Calculated properties

Compound, Space group, Case, Functional, Remark, Result
TiV7O16 (titanium vanadium oxide), P1, -, r2SCAN, doubtful, highest spin magnetic moment among all atomic sites 0.898 μ_B
HfMoPt4Si6, Pm, "neutral O interstitial, 24-atom cell", LDA, -, DOS within ~0.4 eV of EF 0.245 states/eV per atom
Zr3O2 (zirconium oxide), R-3c, -, r2SCAN, -, lattice constant a 5.605 Å; c 15.87 Å; crystallographic density Dx 7.054 g/cm³; ⟨dNN⟩ 2.257 Å; avg. distance from O to its 6 NNs 2.287 Å
Zr2TiVS8, P-3m1, "neutral Ti-on-Zr antisite, 36-atom cell, from the pure elements", rVV10, "doubtful: the cells may differ in a second way, such as a distortion that only some of them made, so their differences needn't come from the stated change", formation energy E_f 0.60 eV
intermetallic Pd2Cu3, C2/m, "Ni substituting for Pd (Ni_{Pd}), on 1 of 12 sublattice sites", AM05, doubtful: it includes the strain energy of another functional's geometry, substitution energy E_sub 0.47 eV
SrCaGe (strontium calcium germanide), P4/nmm, "Y substituting for Ca (Y_{Ca}), on 1 of 8 sublattice sites", HSE06, doubtful: it includes the strain energy of another functional's geometry, substitution energy E_sub 0.01 eV
intermetallic Ru2CoCu4Al, R3m, "Zn substituting for Al (Zn_{Al}), on 1 of 4 sublattice sites", PBEsol, -, DOS within ~0.4 eV of EF 0.824 states/eV per atom; near-EF spin polarization -14.41 %; total magnetization of the cell 8.823 μ_B; highest spin magnetic moment among all atomic sites 1.594 μ_B
ScPtGe (scandium platinum germanide), Pnma, "(001) surface plane, film thickness 11.1 Å", PBEsol, -, E_surf 1.84 J/m^2